[r²SCAN+rVV10 on rescaled r²SCAN geometries] NbC (space group Fm-3m), H trapped at a vacancy of Nb (remark: not checked against measurements): log10 of the vacancy-to-host-atom ratio at which half of the hydrogen is trapped at 100 °C = -26.3, log10 of the vacancy-to-host-atom ratio at which half of the hydrogen is trapped at 400 °C = -14.9, log10 of the vacancy-to-host-atom ratio at which half of the hydrogen is trapped at 800 °C = -9.6
[PBEsol on rescaled r²SCAN geometries] TiB₂ (space group P6/mmm, #191), one H atom captured by the Ti monovacancy (remark: not checked against measurements): log10 of the vacancy-to-host-atom ratio at which half of the hydrogen is trapped at 100 °C = -17.5, log10 of the vacancy-to-host-atom ratio at which half of the hydrogen is trapped at 400 °C = -10.2, log10 of the vacancy-to-host-atom ratio at which half of the hydrogen is trapped at 800 °C = -6.8
[RPBE on rescaled r²SCAN geometries] Ti₂CN (space group I4₁/amd, #141), one H atom captured by the Ti monovacancy (remark: not checked against measurements): log10 of the vacancy-to-host-atom ratio at which half of the hydrogen is trapped at 100 °C = -25.1, log10 of the vacancy-to-host-atom ratio at which half of the hydrogen is trapped at 400 °C = -14.0, log10 of the vacancy-to-host-atom ratio at which half of the hydrogen is trapped at 800 °C = -8.9